First-principles data

Crystal & Space group & System & Functional & Remark & Average electron speed at the Fermi level [10⁵ m/s] \\
\hline
ordered Hf0.5Zr0.5N & P-6m2, #187 & -3% equibiaxial strain in (0001), other strain components zero & PBEsol & doubtful & 5.090 \\
moncheite (platinum ditelluride) & - & pressure: 4.5 GPa & PBE+D3(BJ) & doubtful & 6.177 \\